| crystal | symmetry | case | theory | remark | result |
|---|---|---|---|---|---|
| moganite (silica) | - | F-on-O substitution, crystallographic site 8f, atomic coordinates (0.11, 0.16, 0.93) | r²SCAN with HSE06 band edges | further charges may be stable | zero phonon line (hole capture at charge -1) 5.18 eV; relaxation energy (hole capture at charge -1) 3.01 eV; mean phonon energy (hole capture at charge -1) 54 meV; classical barrier to nonradiative capture (hole capture at charge -1) 0.39 eV; emission peak if radiative (hole capture at charge -1) 2.17 eV; emission width at 300 K (hole capture at charge -1) 1.08 eV |
| Ba(NO3)Cl | Pnma, orthorhombic | O interstitial | r²SCAN with HSE06 band edges | further charges may be stable | zero phonon line (electron capture at charge +1) 3.71 eV; relaxation energy (electron capture at charge +1) 1.02 eV; mean phonon energy (electron capture at charge +1) 42 meV; lower bound on the Huang Rhys factor (electron capture at charge +1) 24.1; classical barrier to nonradiative capture (electron capture at charge +1) 1.77 eV; emission peak if radiative (electron capture at charge +1) 2.69 eV |